Simulation summary

| Crystal | Space group | Case | Theory | Relative change in the (001) interplanar spacing [%] |
|---|---|---|---|---|
| CuAl8 | I4/mmm | +1% biaxial strain in the (001) plane | r2SCAN meta-GGA | -0.517 |
| YUO<sub>4</sub> | P4/mmm, no. 123 | +1.6% biaxial strain in the (001) plane | DFT (PBEsol) | -0.791 |